Computed values

Within r2SCAN, ordered In$_{0.75}$Ga$_{0.25}$Te$_{0.5}$S$_{0.5}$ [F222] (at 3 GPa) (remark: doubtful: the k-mesh, or the interpolation on it, may be too coarse) is found to have a length of lattice vector a of 6.862 Å, a unit-cell edge length b of 10.93 Å, a c of 11.21 Å, a density of 5.798 g/cc, a smallest first-neighbour distance of gallium of 3.299 Å and a longest center-to-vertex distance in the Ga coordination polyhedron of 3.431 Å.
Within PBEsol, PtAg$_3$ [I4/mmm] is found to have a mean density of states in a window of roughly ±0.2 eV centred on E$_F$ of 0.300 states/eV per atom, an average v$_F$ of 8.963 10⁵ m/s, a polycrystalline shear modulus in the Voigt-Reuss-Hill approximation of 43.57 GPa, a Hill-averaged Young's modulus of 119.4 GPa, a c$_{11}$ of 188.6 GPa and a c$_{12}$ of 130.2 GPa.
Within PBEsol, DyCuNiGe$_2$ [I$\bar{4}$m2] is found to have a formation energy of -0.62 eV atom⁻¹.
Within HSE06, InAl$_3$As$_3$Bi [Amm2] is found to have a calculated band gap of 0.70 eV.